DFT results

When AlCl2F* → AlCl2* + F* on Al/Rh-terminated RhAl(110) is calculated with rev-vdW-DF2 (remark: this method puts whole depositions too far uphill), the reaction energy with each species adsorbed separately is 0.63 eV.

When H2 adsorbed on amorphous MoO3 with 4.1 OH per nm² (a model of molybdenum's native oxide), carrying the product of Mo(CO)6 → Mo(CO)5* + CO (1.46 nm² cell, gas at 10 Pa) is calculated with transition-state theory on rev-vdW-DF2//r²SCAN+rVV10 (remark: not checked against measurements; one patch of a glass that a learned potential made; the precursor's own reaction is doubtful), the common logarithm of the fraction of sites occupied by the intact molecule at equilibrium at 250 °C, disregarding reactions is -7.9.

We ran rev-vdW-DF2//r²SCAN+rVV10 on the reaction Hf(CO)* + 4 F* → Hf vacancy + HfF4(CO)(g) at a top Hf atom (originally bonded to 6 F) on HfF4 (100) (1.52 nm² cell) (remark: not checked against measurements) and found that its energy to desorb the etch product is 2.81 eV.

When the gas-phase reaction Cu(acac)(NH3) → Cu(acac) + NH3 (acac: acetylacetonato) is calculated with PBE0-D3(BJ) (remark: this method missed its lab check), the reaction enthalpy for bond cleavage at 298 K is 114.7 kJ mol⁻¹ and the entropy change of the reaction at 298 K and 1 bar is 128 J/(mol K).

We ran r²SCAN on HSE06 geometries on the point defect Nb_Si in diamond cubic Si (charge 0, spin 1/2, about D2d symmetry, nucleus: Si with 4 Si at 2.35 to 2.36 Å, 7.7 Å from the atom with the most spin, mean of 8 alike) and found that its site spin magnetisation (Voronoi-cell integration) is 0.001 electrons.

When the gas-phase DEA channel Sc(NH2)3 + e⁻ → Sc(NH2)2⁻ + NH2 is calculated with r²SCAN-D4//ωB97X-D3(BJ) (remark: not checked against measurements), the thermochemical threshold at 0 K is 3.75 eV.

We ran rev-vdW-DF2 on an ordered monolayer of the amine C6H7N (R-NH2 → RNH2*, R = phenyl) on bare Cu2O(111) (4.84 molecules per nm², 3 per cell) (remark: this kind of calculation missed its lab check; a non-stoichiometric surface may be more stable; not every molecule is bonded to the surface; includes a rearrangement of the surface) and found that its height of the monolayer's topmost atom above that of the uncoated surface, excluding hydrogen atoms is 5.3 angstrom.

When the reaction C (second layer) + Ge (top layer) → C (top layer) + Ge (second layer) (direct exchange between the top two layers; the two bonded atoms swap places directly, with no adatom or vacancy to help) on H-passivated Ge(001)-(2×1) (2.56 nm² cell) is calculated with transition-state theory on HSE06-D3(BJ)//r²SCAN+rVV10 (remark: not checked against measurements; a structure isn't fully relaxed; the path was followed in a higher electronic state), the decadic logarithm of the kinetic constant for passing over the barrier, k in s⁻¹, at 300 °C is -10.2, the decadic logarithm of the kinetic constant for passing over the barrier, k in s⁻¹, at 400 °C is -6.6 and the decadic logarithm of the kinetic constant for passing over the barrier, k in s⁻¹, at 500 °C is -3.9.